amorphous SiO2 with 4.1×10¹⁴ OH/cm², reaction C2H2N3* + H* → triazole at a full inhibitor layer of 1,2,4-triazole (bound by triazole + OH* → C2H2N3* + H2O; 3.4 per nm²), slab cell with a surface area of 1.45 nm² by transition-state theory on HSE06-D3(BJ)//r²SCAN+rVV10 (remark: r2SCAN+rVV10 missed its lab check on layers' densities and losses; a lower path may exist; one patch of a glass that a learned potential made; the adsorbed product is no minimum; the loss may only thin the layer; the products lie above the transition state; the slab has a lower form) => log₁₀ of the net reaction rate per surface site (s⁻¹) at 150 °C, side reactions ignored -4.9, log₁₀ of the net reaction rate per surface site (s⁻¹) at 250 °C, side reactions ignored -0.6, log₁₀ of the net reaction rate per surface site (s⁻¹) at 350 °C, side reactions ignored 2.3, log₁₀ of the net reaction rate per surface site (s⁻¹) at 450 °C, side reactions ignored 4.4
amorphous form of InGaZnO4, O atom (bonded to 2 Ga and 2 Zn; 2.73 Å from the defect) at interstitial H (charge +1; as a hydroxyl; nearest metals Zn at 2.3 Å, In at 2.5 Å, Zn at 2.6 Å, Ga at 2.6 Å and Zn at 2.8 Å) by r2SCAN (remark: not checked against measurements; a learned potential made the glass; without the cell's charged background, about 0.2 eV higher per unit of positive charge; with the core hole its sign may differ) => initial-state chemical shift of the O 1s binding energy from its mean in the defect-free film 0.21 eV, O 1s binding energy shift without final-state effects, relative to the same atom in the absence of the defect -0.04 eV
ScAl3 (Pm-3m, No. 221), Nb-for-Sc substitution by PBEsol on r²SCAN geometries (remark: not checked against measurements) => Nb impurity formation energy, referenced to bulk Nb and bulk Sc 0.73 eV
amorphous In-Ga-Zn-O (In:Ga:Zn = 1:1:2), In atom (bonded to 5 O at 2.06 to 2.17 Å), no defects, quench #2 by LAK on r²SCAN geometries (remark: such values missed their lab check, which had only other elements; a learned potential made the glass; the sign means little, as η is near 1) => QCC C_Q for In-115 131 MHz